{"formula": "Li2NiTiO4", "sg": "P2/m", "xc": "r2SCAN+U", "atomic volume [Å³/atom]": 9.0}